{"compound": "α-cristobalite SiO2(101) with 4.9 single silanols per nm²", "system": "ordered monolayer of the silanetriol C12H25F3O3Si (O-H* + R-Si(OH)3 → O-Si(OH)2R* + H2O, R = 12,12,12-trifluorododecyl), 2.45 molecules per nm², 1 per cell", "method": "optB88-vdW on rev-vdW-DF2 geometries", "remark": "not checked against measurements; the silanes aren't cross-linked", "reaction energy per molecule (from the uncoated surface and the gas, negative if favourable) [eV]": -2.13}
{"compound": "otherwise H-covered (11-20) surface of 4H-SiC", "system": "reaction B(CH3)3(g) → B(CH3)2* + CH3* (dissociative adsorption; B(CH3)2 goes to the C atom and CH3 to the Si atom) at two bonded surface atoms (bare Si and bare C), surface cell area 1.07 nm²", "method": "rev-vdW-DF2//r²SCAN+rVV10", "remark": "not checked against measurements", "adsorption energy before reaction (negative if bound) [eV]": -0.44, "reaction energy (from the separated reactants to the product) [eV]": -1.91}